{"compound": "SnGe2N4", "space_group": "No. 11", "method": "revPBE", "remark": "doubtful: it includes the strain energy of another functional's geometry", "formation energy per atom [eV/atom]": 0.30}
{"compound": "MoGeC2", "space_group": "No. 156", "method": "PET-OMat-S (machine-learned potential)", "formation energy per atom [eV/atom]": 0.51}